Calculated properties

cobalt (Co) (No. 194), randomly located carbon interstitial defects (C_i), defect-to-lattice-site ratio 12.0:100, initial spin moments aligned parallel by r²SCAN on PBEsol geometries (remark: this functional tends to overestimate metals' moments) → mean absolute local magnetic moment 1.46 μB, maximum magnitude of the on-site magnetic moment 2.00 μB